| Crystal | Space group | Theory | Bulk modulus [GPa] |
|---|---|---|---|
| TaNbC | P3m1 | DFT-PBE | 240 |
| ordered LiTa0.5Nb0.5O3 | R3 | DFT-PBE | 113 |
| CoCuAl3 | P3m1 | EAM (force field) | 90 |
| InGaAlP3 | P3m1 | MACE-MPA-0 (machine-learned potential) | 81 |